Simulation summary

crystal  system  functional  remark  C-Si bond length of the newly formed bond in the product [Å]  In-Si bond length of the newly formed bond in the product [Å]
otherwise clean silicon (001)-(2×1) surface  reaction In(CH3)2* → InCH3* + CH3* (decomposition of an adsorbed fragment; the group's CH3 moves to a surface Si atom that is three or more bonds from its site, and its In atom bonds to a surface Si atom that is two bonds from its site) at the two atoms of one dimer (Si-In(CH3)2 and Si-CH3), lateral cell area of 2.36 nm²  r²SCAN+rVV10  the path was followed in a higher electronic state; the surface rearranged as it relaxed  1.88  2.66